We ran r²SCAN on a substitutional Sn impurity at the Hf site in baddeleyite-type HfO2 (charge -2) and found that its Hf Bader charge (one atom, 3.4 Å from the defect center) is 2.64 e, its average Bader charge of 4 Hf atoms 3.5 Å from the defect center is 2.64 e, its Hf Bader charge (one atom, 3.6 Å from the defect center) is 2.64 e, its O Bader charge (one atom, 3.6 Å from the defect center) is -1.31 e, its O Bader charge (one atom, 4.4 Å from the defect center) is -1.29 e and its O Bader charge (one atom, 4.5 Å from the defect center) is -1.35 e.
When F on O's site next to N on O's site in HfZrO4 in Pc (polar orthorhombic phase, Hf and Zr in alternate (001) planes, charge 0, on the O site with 2 Zr at 2.04 to 2.16 Å and 1 Hf at 2.13 Å and the O site with 2 Hf at 2.12 to 2.24 Å and 2 Zr at 2.15 to 2.26 Å) is calculated with r²SCAN, the Hf Bader charge (one atom, 1.8 Å from the defect center) is 2.62 e, the Zr Bader charge (one atom, 1.8 Å from the defect center) is 2.60 e, the O Bader charge (one atom, 2.4 Å from the defect center) is -1.34 e, the Zr Bader charge (one atom, 2.7 Å from the defect center) is 2.63 e, the average Bader charge of 2 O atoms 2.7 Å from the defect center is -1.33 e and the O Bader charge (one atom, 2.9 Å from the defect center) is -1.33 e.
When a Hf atom (in C3H9HfO3; bonded to 3 O, and to Si of the surface) of the adsorbed product of the step Si-H* + Hf(OMe)4 → Si-Hf(OMe)3* + MeOH on Si(100)-(2×1) with two H atoms per dimer, one at each end (coverage 0.85 per nm²) is calculated with r²SCAN on r²SCAN+rVV10 geometries (remark: the product may have lower forms; less sure, as electrons probably drifted into a level that the hole pulls down), the Bader atomic charge q(Hf) in the core-hole final state, hole charge counted is 2.21 e and the ΔN_Bader of the adsorbate (core-hole state minus ground state, overestimates charge transfer) is 0.58.
We ran r²SCAN on Hf on Ni's site at the antiphase boundary on (112) in NiAl in Pm-3m (with a shift of 1/2[11-1]) and found that its net atomic charge of Hf from Bader analysis, site nearest the fault plane is 0.98 e, its shortest interatomic distance from Hf at the site adjacent to the fault plane (closest site) is 2.536 angstrom, its hafnium Bader net charge away from the fault (bulk-like site) is 0.86 e, its distance between Hf and its closest neighboring atom, far from the fault is 2.651 angstrom and its ΔV_rel at a site remote from the fault plane is 16.0 Å^3.
When a Hf atom (in Cl3Hf; bonded to 3 Cl, and to 2 F and O of the surface) of reacted HfCl4 (split into Cl3Hf (on F and O) and Cl (on Al)) on amorphous Al2O3 surface at a coverage of 7.2 F atoms per nm² (coverage 0.90 per nm²) is calculated with r²SCAN on r²SCAN+rVV10 geometries (remark: one small patch, and a learned potential made the glass; the surface is metastable, as it has a lower form; other products may be lower), the Bader effective charge of hafnium in the ground state is 2.48 e, the Bader atomic charge q(Hf) in the core-hole final state, hole charge counted is 2.52 e and the ΔN_Bader of the adsorbate (core-hole state minus ground state, overestimates charge transfer) is 0.26.
We ran r²SCAN on a Hf atom (bonded to 7 O at 2.07 to 2.37 Å; 5.5 Å into the amorphous HfO2 from the electrode's outer plane) in a stack of amorphous HfO2 sandwiched between two Pt(111) electrodes (remark: one small model of the interface; the stack has a lower, rebuilt form) and found that its Bader atomic charge Q_B(Hf) in the electronic ground state is 2.73 e and its electron gain Δn at the core-hole site (bands within ~1 eV of E_F) is 0.06.
When a Hf atom (bonded to H and 12 C) of intact adsorbed HfCp2Me2 on Ru(0001), with a quarter layer of O in hcp hollows (2×2) (coverage 0.99 per nm²) is calculated with r²SCAN on r²SCAN+rVV10 geometries (remark: at best metastable, as a reacted form is lower), the Bader effective charge of hafnium in the ground state is 2.11 e, the Bader atomic charge q(Hf) in the core-hole final state, hole charge counted is 1.85 e and the ΔN_Bader of the adsorbate (core-hole state minus ground state, overestimates charge transfer) is 0.85.
When a Hf atom (in C7H20HfN3; bonded to 3 N, and to 2 O of the surface) of the adsorbed product of the step O-Hf(NEtMe)3* + MeNH2 → O-Hf(NHMe)(NEtMe)2* + HNEtMe (earlier: Hf(NEtMe)4 binds at O-H and loses NEtMe as HNEtMe) on α-cristobalite SiO2(101) with 4.9 Q³ silanols/nm² (coverage 0.61 per nm²) is calculated with r²SCAN on r²SCAN+rVV10 geometries (remark: the product may have lower forms), the Bader effective charge of hafnium in the ground state is 2.43 e, the Bader atomic charge q(Hf) in the core-hole final state, hole charge counted is 2.47 e and the ΔN_Bader of the adsorbate (core-hole state minus ground state, overestimates charge transfer) is 0.22.